Calculated properties

crystal & space group & system & functional & migration barrier (along [0 0 1]) [eV] \\
\hline
rutile germanium dioxide & P4$_2$/mnm & Al diffusing interstitially, q = +3 & HSE06 & 0.53 \\